First-principles data

At the r²SCAN+rVV10 level, barium chloride (No. 141) shows a net moment of 0.00 μB/atom.

At the r2SCAN level, V₂AuGe (No. 1) shows a net moment of 0.00 μB/atom.

At the r²SCAN+U level, Ba₂Sr₆Ti₅Re₃O₂₄ (No. 35) (remark: the magnetic order is undecided) shows a net moment of 0.07 μB/atom.

According to r2SCAN, Ni₃Mo₂N₄ (No. 162) has a net moment of 0.10 μB/atom.

According to r²SCAN+rVV10, Cu4SnTe4 (P2/m) has a net moment of 0.00 μB/atom.

According to r2SCAN, U₂IrZn₃ (No. 63) (remark: the magnetic order is undecided) has a net moment of 0.25 μB/atom.

According to r2SCAN, K₃Fe₂GaO₆ (No. 4) has a net moment of 0.00 μB/atom.

According to r²SCAN+U, Li₃MnAl₃O₇ (No. 160) has a net moment of 0.00 μB/atom.